Computed values

| crystal | theory | remark | log10(k∞,max/s⁻¹) at 200 °C | log10(k∞,max/s⁻¹) at 300 °C | log10(k∞,max/s⁻¹) at 400 °C |
|---|---|---|---|---|---|
| gas-phase reaction AlMe → Al + Me | a collision-limit estimate on ωB97M(2)//PBE0-D3(BJ) | not checked against measurements | -17.3 | -11.4 | -7.3 |
| gas-phase reaction SiCl3(NHtBu) → SiCl3 + NHtBu | a collision-limit estimate on r2SCAN-D4//PBE0-D3(BJ) | not checked against measurements | -24.2 | -16.5 | -11.0 |
| the gas-phase reaction PMe2(OtBu) → PMe2 + OtBu | a collision-limit estimate on CCSD(T)//PBE0-D3(BJ) | not checked against measurements | -20.0 | -13.1 | -8.2 |
| gas-phase reaction BiMe2(NiPr2) → BiMe2 + NiPr2 | a collision-limit estimate on r2SCAN-D4//PBE0-D3(BJ) | not checked against measurements | 3.3 | 6.1 | 8.1 |